Simulation summary

RPBE//r²SCAN+rVV10 predicts that the ligand transfer F* + HI → I* + HF, which hands I to a top La atom (originally bonded to 9 F) on LaF3(0001) (1.33 nm² cell) (remark: not checked against measurements; other bonds change too) has a reaction energy from the strongest-bound state located to the separated products of 0.26 eV. optB88-vdW//rev-vdW-DF2 predicts that the reaction CH3* → CH2* + H* on Si-terminated Mo3Si(110) precovered with 7.4 CH3 per nm² (A = 1.35 nm²) (remark: not checked against measurements; the layer rearranges into a lower form than its reference; the layer has a lower arrangement that the search missed) has a reaction energy relative to isolated adsorbed species, without coadsorbate interactions of 0.48 eV.